DFT (LDA) run on CuNiRh₄ in P3m1, ε_[0001] = -2.4%, uniaxial finished: magnetization M = 0.2 μB per atom
DFT (r2SCAN) run on ZrSrTeO₆ in P312, under 3 GPa finished: directionally averaged hole effective mass (harmonic mean) = 5.555 m_0, optical transition energy (median) = 9.835 eV
SCAN0 run on MgNa₂IBr₃ in Immm, under 1.5 GPa finished: absorption edge at α = 10 μm⁻¹ = 6.587 eV, reflectance at 589 nm = 6.980 %, index of refraction at 589 nm = 1.718, imaginary refractive index (589 nm) = 0.000, index of refraction at 193 nm = 2.173, imaginary refractive index (193 nm) = 0.104
hybrid DFT (HSE06) run on SrLi₄As₂ in R3̄m finished: calculated bandgap = 1.5 eV
DFT (r2SCAN) run on AlRuCo₇Ta₃ in P3m1 finished: formation energy = -0.2 eV per atom
DFT (PBEsol) run on HfGeO₄ in I4̄m2 finished: incompressibility = 185 GPa [measured: HfGeO4 (I41/a): bulk modulus = 242 GPa]
rev-vdW-DF2 run on ordered CrTeBr₀.₅I₀.₅ in Pmm2, spins antiparallel between neighbouring (110) planes finished: magnetization M = 0.0 μB per atom
DFT (LDA) run on CaCsP in P4/nmm finished: formation energy = -0.9 eV per atom
CHGNet 0.3.0 (machine-learned potential) run on Ti₂CN in C2/m, ε_[100] = +1.5%, uniaxial finished: atomic volume = 10 Å³/atom
DFT (r2SCAN) run on Mo₄Cr₂Ta₃ in P3̄m1, ε_[11̄00] = +1.5%, uniaxial finished: mean transverse normal strain = -0.516 %
hybrid DFT (HSE06) run on Ag₂BaGeSSe₃ in P1 finished: electron effective mass = 0.22 m_0
DFT (PBEsol) run on Ni₅Pt₂Fe₃ in P4/mmm (remark: doubtful) finished: magnetocrystalline anisotropy energy (MAE, easy axis positive) = -0.172 meV atom⁻¹, MAE density (easy axis if positive) = -2.349 MJ/m³
hybrid DFT (HSE06) run on Ga₄CuNi₂Pt in P4mm finished: calculated bandgap = 0.0 eV
DFT (r2SCAN) run on NiTiSi₂ in Cmcm finished: incompressibility = 159 GPa
DFT (PBEsol) run on Ti2Ru2CoCuAl2 in P-4m2 finished: electronic DOS in a window of about ±0.2 eV centered on the Fermi energy = 0.528 states/eV per atom, Hill-averaged shear modulus G_H = 88.73 GPa, E_Hill = 231.9 GPa, elastic tensor component C11 = 333.0 GPa, elastic tensor component C12 = 111.5 GPa, elastic tensor component C13 = 159.5 GPa
SOGGA11 run on Co₂Ta₂Hf₃ in C2/m, under 8 GPa finished: calculated bandgap = 0.0 eV
PBEsol+D3(BJ) run on LiAlSe2 in R3m finished: directionally averaged hole effective mass (harmonic mean) = 0.617 m_0
v2-sregTM run on Pt₄MoV in Pmmm finished: electronic DOS in a window of about ±0.2 eV centered on the Fermi energy = 0.659 states/eV per atom
DFT (r2SCAN) run on CoCr₂Ge in P4/mmm (remark: doubtful: the cell is unstable against strain in DFT) finished: elastic tensor component C11 = 246.9 GPa, elastic tensor component C12 = 297.2 GPa, elastic tensor component C13 = 180.5 GPa, elastic tensor component C33 = 365.2 GPa, elastic tensor component C44 = 117.6 GPa
MACE-MPA-0 (machine-learned potential) run on Hf3ZrSi2Te2 in P3m1 finished: atomic volume = 22 Å³/atom
DFT (r2SCAN) run on CuLi₄Br₅ in R3m, ε_[112̄0] = -1%, uniaxial finished: calculated direct gap E_g,dir = 2.060 eV
DFT (PBEsol) run on CuPtCo₃ in R3m finished: atomic volume = 12 Å³/atom
DFT (PBEsol) run on Sc4BiTeSeS in P2/m finished: formation energy = -1.4 eV per atom
DFT (PBEsol) run on BiBeNa in P4/nmm finished: lowest ω_opt(Γ) (< 0 if imaginary) = -31.06 cm-1
DFT (PBEsol) run on NbTaSi₃C₅ in P3m1 finished: atomic volume = 12 Å³/atom
hybrid DFT (HSE06) run on Pt₃Mo in R3̄m finished: Debye temperature from elastic constants = 276.5 K
M06-SX run on CsVCl3 in P63/mmc, +1.5% biaxial strain in the (0001) plane, other dimensions held (remark: doubtful: the run may have ended in a false, metastable or unconverged electronic or spin state) finished: calculated bandgap = 0.0 eV
HSE06+D3 run on CH7P7O4 in Pc, -1% biaxial strain in the (100) plane finished: calculated bandgap = 2.0 eV
hybrid DFT (HSE06) run on PbTa₃ in I4̄2m, -3% equibiaxial strain in (110) finished: atomic volume = 19 Å³/atom
hybrid DFT (HSE06) run on InSb (remark: doubtful: it includes the strain energy of another functional's geometry) finished: ΔE (vs. C2/m phase) = -334.8 meV atom⁻¹
hybrid DFT (HSE06) run on CeCs₂I₆ in P3̄m1 (remark: doubtful) finished: electron effective mass = 4.30 m_0
DFT (PBEsol) run on SrCsH₃ in Pm3̄m finished: directionally averaged hole effective mass (harmonic mean) = 0.778 m_0, Hill-averaged shear modulus G_H = 15.42 GPa, E_Hill = 37.14 GPa, elastic tensor component C11 = 48.19 GPa, elastic tensor component C12 = 7.31 GPa